1. BaCaSn₂O₆ in Fm-3m, No. 225: r²SCAN arithmetic mean of the Voigt and Reuss shear moduli 100.3 GPa, Young's modulus (Voigt–Reuss–Hill average) 250.3 GPa, highest zone-center phonon frequency of the computed cell 816.7 cm^-1, νH 0.247, polycrystalline P-wave velocity 6.921 km/s, transverse elastic wave velocity in the polycrystal 4.010 km/s
2. Cs2PbSnI6 in P4/mmm: SevenNet-l3i5 (machine-learned potential) arithmetic mean of the Voigt and Reuss shear moduli 6.25 GPa, Young's modulus (Voigt–Reuss–Hill average) 16.99 GPa, C11 40.09 GPa, C12 9.80 GPa, C13 10.08 GPa, C33 40.66 GPa